Computed values

Al2O3 in R-3c, slip by 1/3[01-1-1] on the (01-12) plane, interlayer distance across the slip plane: 1.35 Å
functional: r²SCAN
Burgers vector magnitude of the slip: 5.130 Å

gaseous CF3OCF3⁺, doublet, cation of: bis(trifluoromethyl) ether
functional: ωB97X-D3(BJ)
integrated spin density on the O atom (Hirshfeld partitioning): 0.89

W in place of one Al atom 4.4 Å below the Al/Ir-terminated IrAl(110) surface
functional: RPBE on rescaled rev-vdW-DF2 geometries
remark: the same calculation in rev-vdW-DF2 missed its lab check on pure metals
ΔE_sub (W from W(s), Al to Al(s)): 3.15 eV

InGaZnO4 in a low-density amorphous state at 5.53 g/cm³, Ga atom (bonded to 4 O; 3.88 Å from the defect) at an O vacancy (charge +2; the missing O was bonded to 1 In and 2 Ga; nearest metals In at 2.1 Å, Ga at 2.6 Å, Ga at 2.6 Å, In at 3.3 Å and Zn at 3.4 Å)
functional: r²SCAN
remark: not checked against measurements; a learned potential made the glass; without the cell's charged background, about 0.2 eV higher per unit of positive charge; with the core hole its sign may differ
Ga 1s binding energy shift in the initial-state approximation, relative to the Ga mean in the pristine film: -0.32 eV
ΔEB(Ga 1s, initial state) with respect to the same site in the defect-free cell: -0.07 eV

formation of [AlF5(H2O)]²⁻ from [AlF4(H2O)2]⁻ and F⁻ with loss of H2O in aqueous solution
functional: ωB97M-V/C-PCM//B3LYP-D4 with no outer waters
remark: the same calculation in ωB97M-V/SMD missed its lab check
log10 of the association constant at 25 °C: 9.7

one Ti adatom on unsupported puckered single-layer GeS
functional: HSE06
remark: the same atoms are lower as another defect; such sites, shapes and spins missed their lab check
Ti height above the top atomic layer in charge state +1: 0.89 Å
net atomic charge of Ti from Bader analysis, charge state +1: 1.44 e
N_↑ − N_↓ (q = 0): 2 Bohr magnetons
separation between the Ti atom and its closest neighbour, S, for q = 0: 2.35 Å
Ti height above the top atomic layer in charge state 0: 1.02 Å
net atomic charge of Ti from Bader analysis, charge state 0: 1.22 e

the Σ51 (551)[1-10] symmetric tilt grain boundary in rock-salt HfN
functional: PBEsol
remark: not checked against measurements; a lower structure may exist
excess energy of the grain boundary per unit area: 2.105 J/m2

the reaction NH2* → NH* + H* on Ni/Si-terminated NiSi(010) (axes b < a < c)
functional: r2SCAN+rVV10//rev-vdW-DF2
remark: not checked against measurements
reaction energy with each species adsorbed separately: -0.41 eV